DFT results

rutile tin dioxide, Al_Sn–Nb_Sn, charge +1, spin 1/2, about Cs symmetry, nucleus: Sn with 6 O at 2.03 to 2.25 Å, 2.25 Å from the atom with the most spin
functional: PBEsol on HSE06 geometries
remark: the isotropic part lacks core polarization
isotropic component of the tin-119 hyperfine tensor: 128 MHz
A_dip(¹¹⁹Sn) (A∥ = A_iso + 2A_dip): 3.85 MHz